{"compound": "Zr2TaC2", "space_group": "C2/c", "method": "DFT (r2SCAN)", "unscreened plasma energy of free electrons [eV]": 3.70, "least unscreened plasma energy over polarisations [eV]": 3.01, "lowest plasmon [eV]": 17.91, "sunlight absorbed by an opaque piece [%]": 50, "daylight through a 10 nm film [%]": 31, "width of hyperbolic range [eV]": 0.00}